DFT results

A surface Hf atom (bonded to 6 O, and to O of the adsorbate; 1.9 Å below the adsorbate-free surface's top heavy atom) beside reacted acetylacetone (enol) (split into C5H7O2 (on Hf) and H (on O)) on hydroxylated monoclinic HfO2(-111), with 2.3 terminal OH, 2.3 bridging OH and 2.3 H2O per nm² (coverage 0.76 per nm²) was studied in r2SCAN ΔSCF on r2SCAN+rVV10 geometries (remark: its lab check passed, but had no case like this; other products may be lower; less sure for a transition metal in a compound), where its E_B(Hf 4f7/2) − E_B(substrate Hf 4f7/2) equals 0.29 eV, its Hf 4f7/2 core-level shift excluding final-state screening, relative to the same line of the substrate equals 0.17 eV and its final-state (screening) contribution to the Hf 4f7/2 binding energy shift from the substrate line equals 0.12 eV.
Within PBEsol ΔSCF on r2SCAN+rVV10 geometries, a Hf atom (in C12H30HfN3; bonded to 3 N, and to 2 O of the surface) of reacted Hf(NEt2)4 (split into C12H30HfN3 (on O) and C4H10N (on Mo)) on O-covered Mo(110) (0.50 ML, threefold sites, 2×1) (at a coverage of 0.55/nm²) (remark: not checked against measurements; other products may be lower; less sure for a transition metal in a compound) is found to have a core-level Hf 4f7/2 binding-energy shift (relative to Hf bonded to 4 N in gaseous Hf(NEt2)4, after adding the adsorbate-free surface's work function) of 0.78 eV.
A Hf atom (bonded to 4 O, and to 2 O of the surface) of intact adsorbed Hf(OtBu)4 on amorphous Al2O3 with a surface OH density of 7.2 nm⁻² (at a coverage of 0.45/nm²) was studied in HSE06 ΔSCF on r2SCAN+rVV10 geometries (remark: not checked against measurements; one small patch, and a learned potential made the glass; the surface is metastable, as it has a lower form; partly dissociated, with a bond stretched by over 18%; a bond of the surface opens; less sure for a transition metal in a compound), where its core-level Hf 4f7/2 binding-energy shift (relative to Hf bonded to 4 O in gaseous Hf(OtBu)4) equals 0.51 eV.
A Hf atom (bonded to 4 Cl, and to C of the surface) of intact adsorbed HfCl4 on bare diamond(100), with symmetric dimers (2×1) (coverage 0.99 per nm²) was studied in PBEsol ΔSCF on r2SCAN+rVV10 geometries (remark: not checked against measurements; a lower magnetic state wasn't used; less sure, as electrons probably drifted into a level that the hole pulls down; less sure for a transition metal in a compound), where its ΔBE(Hf 4f7/2) vs. gas-phase HfCl4 (reference Hf bonded to 4 Cl) equals -1.73 eV.
Within r2SCAN ΔSCF on r2SCAN+rVV10 geometries, a Hf atom (in a molecule with no bond to the surface; bonded to 3 N and 5 C) of intact adsorbed HfCp(NMe2)3 on Ru(0001), with a full layer of H in fcc hollows (coverage 0.99 per nm²) (remark: not checked against measurements; at best metastable, as a reacted form is lower; a charge-transfer final state, so the main line may lie higher; less sure for a transition metal in a compound) is found to have a core-level Hf 4f7/2 binding-energy shift (relative to Hf bonded to 3 N and 5 C in gaseous HfCp(NMe2)3, after adding the adsorbate-free surface's work function) of -0.28 eV and a final-state (screening) part of the Hf 4f7/2 shift (relative to Hf bonded to 3 N and 5 C in gaseous HfCp(NMe2)3, after adding the adsorbate-free surface's work function) of -1.17 eV.